DFT results

Calculations on a Zn atom (bonded to 4 O; 2.86 Å from the defect) at interstitial H (charge +1; as a hydroxyl; nearest metals Zn at 2.3 Å, Zn at 2.3 Å, Zn at 2.4 Å, Zn at 2.6 Å and Zn at 2.9 Å) in amorphous GaZnO_x (Ga/Zn = 1/5) with LAK on r²SCAN geometries (remark: such values missed their lab check; a learned potential made the glass) yield a ⁶⁷Zn quadrupolar coupling constant C_Q of -15.3 MHz.
With r²SCAN with semicore states, we obtain for a Zn atom (bonded to 4 O at 1.90 to 2.07 Å) in amorphous InZnO_x (In/Zn = 1/2) (defect-free, quenched sample 5) (remark: such values missed their lab check; a learned potential made the glass) a ⁶⁷Zn quadrupolar coupling constant C_Q of 22.7 MHz.